Simulation summary

Compound; Space group; System; Theory; Remark; Result; measured
trigonal Rb2LiAlF6; P-3m1; (11-20) slab, 11.7 Å film; DFT-HSE06; -; calculated direct gap Eg,dir 7.447 eV; -
rhombohedral Te2As2Se; R-3m; nanosheet, 3 layers; HSE03; -; calculated Eg 0.87 eV; bulk Te2As2Se (amorphous): optical gap 1.2 eV (absorption gap extrapolated to 0 K)
Pt2Ni3B2; C2/m; (110) surface, 8.4 Å film; DFT-HSE06; -; average DOS within approximately ±0.2 eV of the Fermi level 0.345 states/eV per atom; -
Pt5S4Se3Te3; P1; P substituting for S (site 4 of 4), 1 in 8; PET-OMAD-S (machine-learned potential); doubtful: it includes the strain energy of another functional's geometry; substitution energy E_sub 0.22 eV; -
Nb3C2; R-3c; neutral Nb interstitial, 40-atom cell, C-rich; DFT-PBEsol; -; energy of formation 7.00 eV; -
tetragonal Ti5AlPb2; I4/mcm; (100) slab, 10.6 Å film; DFT-PBEsol; -; calculated Eg 0.00 eV; -
orthorhombic Pd2Au3In; Fddd; -; r2SCAN+SOC; doubtful: it includes the strain energy of another functional's geometry; E_form -0.28 eV atom⁻¹; -
tetragonal Mn2Fe5Co; I4mm; (100) slab, 3.9 Å film; DFT-PBEsol; doubtful; "average DOS within approximately ±0.2 eV of the Fermi level 1.112 states/eV per atom; spin polarization near the Fermi level -32.40 %; largest on-site spin moment 3.336 μB"; -
cubic Zr4Au4AlGa3; P-43m; -; DFT (LDA); -; directional harmonic mean hole mass ⟨1/mh*⟩⁻¹ 0.272 m_e; -
monoclinic BaSr2Ag3O6; C2/m; -; DFT-r2SCAN; -; average DOS within approximately ±0.4 eV of the Fermi level 0.153 states/eV per atom; -
cubic SrPdAg4; F-43m; Y atom occupying a Sr lattice site, 1 in 4; mBEEF; doubtful: the average over energy may be far from the value at the Fermi level itself, and can even change the other way; average DOS within approximately ±0.4 eV of the Fermi level 0.318 states/eV per atom; -
orthorhombic Cu2GeSe3; Imm2; -; DFT-r2SCAN; -; average DOS within approximately ±0.4 eV of the Fermi level 0.171 states/eV per atom; -